Simulation summary

| crystal | space group | case | method | remark | ionisation energy [eV] | measured |
|---|---|---|---|---|---|---|
| CoP2 | No. 14 | (010) face, 11.1 Å thick | B3LYP | doubtful: the step to a band edge, which was taken from another method's bands, may not hold here | 5.62 | - |
| α-SnS | No. 62 | (010) face, 8.1 Å thick | PBE | - | 5.10 | SnS (Pnma): ionisation energy = 4.71 eV (single crystal, 300 K, XPS) |
| CdHgTe2 | P3m1 | (11-20) surface, 9.2 Å film | PBEsol | - | 5.22 | - |
| karrooite (MgTi2O5) | No. 63 | (001) face, 15.0 Å thick | r²SCAN | - | 6.34 | - |
| InScO3 | No. 156 | (11-20) face, 6.7 Å thick | HSE06 | - | 6.11 | - |
| InAs | - | (110)-cut slab, around 9 Å in thickness | PBE+D3(BJ) | - | 4.88 | - |
| antifluorite Mg2Sn | - | (111) face, 7.9 Å thick | r2SCAN+rVV10 | - | 3.65 | - |
| MoSSe | No. 164 | ultrathin sheet, layer count 1 | rev-vdW-DF2 | doubtful | 5.48 | - |
| Al4SiO8 | No. 12 | (001) face, 22.1 Å thick | PBEsol | - | 6.61 | - |
| MgZn2SeTe2 | No. 44 | (010) face, 8.6 Å thick | PBEsol | - | 5.38 | - |
| In5GaAs6 | No. 8 | (010) face, 13.0 Å thick | LDA | - | 4.98 | - |
| zircon-type ScPO4 | No. 141 | (110) face, 9.3 Å thick | r2SCAN+rVV10 | - | 8.24 | - |